Compound & Symmetry & Case & Method & Remark & Result \\
\hline
Ga3NAs2 & #119 & - & HSE06 & - & theoretical smallest direct gap 0.265 eV \\
Mg-Ga compound MgGa2 & #191 & - & GGA-PBEsol & without LO-TO splitting & top optical phonon 185 cm⁻¹ \\
HfSn2S5Se & #8 & - & rVV10 & - & theoretical smallest direct gap 0.390 eV \\
ordered Ta0.5Nb0.5As2 & #8 & -3% [001] uniaxial strain & r²SCAN & - & energy relative to the unstrained cell 13.30 meV/atom; uniaxial stress, positive in tension -7.750 GPa \\
ordered In0.25Ga0.75Sb0.5As0.5 & #156 & - & HSE06 & doubtful: it includes the strain energy of another functional's geometry & energy of formation -0.29 eV per atom \\
La2TeS & R3m & - & GGA-PBEsol & - & energy of formation -1.90 eV per atom \\
Zr4AlC2P & #187 & - & LDA & - & density of states within about 0.2 eV of the Fermi level 0.465 states/eV per atom \\
ordered BaSi0.25Ge0.75O3 & #1 & - & MACE-MPA-0 (machine-learned potential) & - & volume 17.5 Å³ per atom \\
titanium gold boride TiAuB & #63 & at the lattice parameters of TiCuB & r²SCAN & - & mean distance to the nearest neighbour 2.042 Å; mean distance from the Au site to its 10 nearest neighbours 2.626 Å \\
Mo2VN3 & Amm2 & - & GGA-PBEsol & - & energy of formation -0.80 eV per atom \\
CdSc2O4 & P-42m & on the lattice of CdGa2O4 & GGA-PBEsol & without LO-TO splitting & top optical phonon 688 cm⁻¹ \\
Ba4Sb2O & #107 & at the lattice parameters of Sr4Sb2O & LC-ωPBE & - & theoretical smallest direct gap 4.872 eV \\